Computed values

## gaseous AlH3
RPBE//r2SCAN+rVV10 results
remark: only r2SCAN+rVV10 has a lab check's verdict
energy of dimerization per dimer, negative for a bound dimer: -1.48 eV

## the gas-phase dissociative electron attachment e⁻ + SiH2(SMe) → SiH2 + SMe⁻
B2GP-PLYP-D3(BJ)//ωB97X-D3(BJ) results
remark: not checked against measurements
thermodynamic threshold energy at 0 K: 1.04 eV